Computed values

At the GGA-PBEsol level, Na2LaSe (P4/nmm, No. 129) shows a B0 of 21 GPa. According to r²SCAN, AlTi4Mo16Se12S20 (P-43m) has a B0 of 86 GPa. According to r²SCAN, Cu20Zn3Be7O40 (P3m1) has a B0 of 188 GPa. According to GGA-PBEsol, orthorhombic-I ZrO2 (Pbca) has a B0 of 220 GPa. Experimentally, it has a bulk modulus of 220 GPa (orthorhombic-I, powder, isothermal, high-pressure phase, extrapolated to zero pressure, K' assumed 5, diamond anvil cell XRD). According to r²SCAN+U, FeInO3 (R3m, No. 160) has a B0 of 187 GPa. According to r²SCAN, SrMn2Co2Al2Sn2 (P4mm, No. 99) has a B0 of 70 GPa. At the r²SCAN level, chalcopyrite BeSiN2 (I-42d) shows a B0 of 238 GPa. According to r²SCAN, Hf2Mn3Ge (R-3m, No. 166) has a B0 of 93 GPa. According to r²SCAN, L12 ZrRh3 has a B0 of 230 GPa. At the GGA-PBEsol level, Ti4Fe3Zn5 (P-6m2, No. 187) shows a B0 of 140 GPa. At the r²SCAN level, Lu6Co19Ru4 (F-43m, No. 216) shows a B0 of 156 GPa. At the r²SCAN level, ZrTi3Nb2Mn12 (P-62m) shows a B0 of 92 GPa. At the r²SCAN level, Y5ScFe12Os6B12 (R-3m, No. 166) shows a B0 of 191 GPa. At the r²SCAN level, AlN (Pm-3n, No. 223) shows a B0 of 170 GPa. Measurements on AlN (wurtzite, P63mc) find a bulk modulus of 220 GPa. At the r²SCAN level, SrCd2O3 (C2/m, No. 12) shows a B0 of 124 GPa. At the r²SCAN level, CsTi3Te3 (P6_3/m, No. 176) shows a B0 of 20 GPa. At the GGA-PBEsol level, CoRhAs (Pnma) shows a B0 of 196 GPa. According to r²SCAN, Al3NbO6 (R-3, No. 148) has a B0 of 247 GPa. According to r²SCAN, Ni4Ge3Si (P21/m) has a B0 of 156 GPa. At the r²SCAN level, Ti4N5 (I4/m, No. 87) shows a B0 of 236 GPa. At the r²SCAN level, LiCr3N4 (P63/mmc) shows a B0 of 239 GPa. At the r²SCAN level, BaB6O (P4/mmm, No. 123) shows a B0 of 143 GPa. According to GGA-PBEsol, V3Mn4Ga (Im-3m, No. 229) has a B0 of 233 GPa. At the r²SCAN+U level, Ba3Ti4O9 (C2, No. 5) shows a B0 of 132 GPa. According to r²SCAN+rVV10, MgAl2Se4 (I-4, No. 82) has a B0 of 40 GPa. At the r²SCAN+U level, Li2LaCu3Ru2O12 (Pn-3, No. 201) shows a B0 of 135 GPa. At the r²SCAN level, Sr2CuO3 (Immm, No. 71) shows a B0 of 108 GPa. At the r²SCAN+rVV10 level, MgSnSb2 (R3m, No. 160) shows a B0 of 39 GPa. According to r²SCAN+rVV10, BaSe2S (P-42_1m, No. 113) has a B0 of 37 GPa. At the r²SCAN+rVV10 level, CaY2S4 (Cmmm) shows a B0 of 68 GPa. According to r²SCAN+rVV10, VSe (R-3m, No. 166) has a B0 of 84 GPa. At the r²SCAN level, B1 BaS shows a B0 of 45 GPa. When it is measured, the bulk modulus is 55.1 GPa (diamond-anvil powder XRD).